DFT results

crystal & case & method & remark & initial-state O 1s core-level binding energy shift relative to the O average in the defect-free film [eV] & O 1s binding energy shift without final-state effects, relative to the same atom in the absence of the defect [eV] \\
\hline
amorphous In-Ga-Zn-O (In:Ga:Zn = 2:1:1) & O atom (bonded to 3 In and 1 Zn; 3.09 Å from the defect) at interstitial H (charge +1; as a hydroxyl; nearest metals Ga at 2.3 Å, Zn at 2.5 Å, In at 2.7 Å, Ga at 2.7 Å and Zn at 2.8 Å) & r2SCAN & not checked against measurements; a learned potential made the glass; without the cell's charged background, about 0.2 eV higher per unit of positive charge; with the core hole its sign may differ & 0.21 & 0.15 \\
InGaZnO4 in the amorphous state & O atom (bonded to 2 In and 2 Zn; 3.61 Å from the defect) at interstitial H (charge -1; as a hydroxyl; nearest metals In at 2.6 Å, Zn at 2.6 Å, Ga at 2.7 Å, Ga at 2.8 Å and In at 3.0 Å) & r2SCAN & not checked against measurements; a learned potential made the glass; metals trap two of the electrons, and in HSE06 such forms are almost never as stable as charge +1; includes a lasting rearrangement of the glass; without the cell's charged background, about 0.2 eV higher per unit of positive charge; with the core hole its sign may differ & -0.51 & 0.01 \\
amorphous In-Ga-Zn-O (In:Ga:Zn = 2:2:1) & O atom (bonded to 3 In and 1 Ga; 3.91 Å from the defect) at interstitial H (charge +1; as a hydroxyl; nearest metals Ga at 2.4 Å, In at 2.6 Å, In at 2.7 Å, In at 3.0 Å and Ga at 3.3 Å) & r2SCAN & not checked against measurements; a learned potential made the glass; includes a lasting rearrangement of the glass; without the cell's charged background, about 0.2 eV higher per unit of positive charge; with the core hole its sign may differ & -0.13 & 0.04 \\
amorphous In-Ga-Zn-O (In:Ga:Zn = 5:1:3) & O atom (bonded to 2 In and 2 Zn; 3.13 Å from the defect) at interstitial H (charge -1; as a hydroxyl; nearest metals Zn at 2.4 Å, In at 2.6 Å, In at 2.7 Å, In at 2.7 Å and In at 2.8 Å) & r2SCAN & not checked against measurements; a learned potential made the glass; it may ionize in a larger cell; metals trap two of the electrons, and in HSE06 such forms are almost never as stable as charge +1; without the cell's charged background, about 0.2 eV higher per unit of positive charge; with the core hole its sign may differ & -0.20 & -0.53 \\